Simulation summary

Task: estimate the r2SCAN result for an O atom (bonded to 1 In and 3 Zn; 2.91 Å from the defect) at interstitial H (charge -1; as H on metal; nearest metals Zn at 1.6 Å, Ga at 1.9 Å, Zn at 2.7 Å, Zn at 3.0 Å and Zn at 3.6 Å) in InGaZnO₄ in the amorphous state (remark: not checked against measurements; a learned potential made the glass; usually not the lowest form at this charge; without the cell's charged background, about 0.2 eV higher per unit of positive charge; with the core hole its sign may differ).
Answer: O 1s XPS binding energy shift (initial-state approximation) referenced to the mean of all O sites in the defect-free film -0.15 eV and initial-state oxygen 1s core-electron binding energy minus that of the same atom without the defect -0.04 eV

Q: What does r2SCAN give for an O atom (bonded to 2 In and 1 Ga; 2.64 Å from the defect) at an O vacancy holding two H (charge 0; as two H on metals; the missing O was bonded to 1 In and 3 Zn; nearest metals Zn at 1.8 Å, In at 2.1 Å, Zn at 2.1 Å, Zn at 2.6 Å and Zn at 3.5 Å) in non-crystalline In–Ga–Zn oxide with [In]:[Ga]:[Zn] = 1:1:2 (remark: not checked against measurements; a learned potential made the glass; with the core hole its sign may differ)?
A: The O 1s XPS binding energy shift (initial-state approximation) referenced to the mean of all O sites in the defect-free film is -0.18 eV and the initial-state oxygen 1s core-electron binding energy minus that of the same atom without the defect is 0.08 eV.

Task: estimate the PBEsol on r²SCAN geometries result for the model's only O atom bonded to three Al and one Ru in the amorphous Al2O3 in a stack of Al₂O₃ (amorphous) between the (0001) faces of two ruthenium electrodes (remark: atoms' shifts narrowly missed their lab check; one small model of the interface; the stack has a lower, rebuilt form; the shift's zero is unsure by a few tenths of an eV).
Answer: initial-state O 1s binding-energy shift (relative to the mean line 3 to 5.5 Å from the metal in the amorphous Al2O3) 0.70 eV

Task: estimate the r2SCAN result for an O atom (bonded to 1 In and 3 Zn; 3.50 Å from the defect) at an O vacancy (charge 0; the missing O was bonded to 2 In and 2 Zn; nearest metals Zn at 1.6 Å, Zn at 1.7 Å, In at 1.9 Å, In at 2.6 Å and Ga at 3.4 Å) in non-crystalline In–Ga–Zn oxide with [In]:[Ga]:[Zn] = 2:1:2 (remark: not checked against measurements; a learned potential made the glass; with the core hole its sign may differ).
Answer: O 1s XPS binding energy shift (initial-state approximation) referenced to the mean of all O sites in the defect-free film 0.21 eV and initial-state oxygen 1s core-electron binding energy minus that of the same atom without the defect -0.22 eV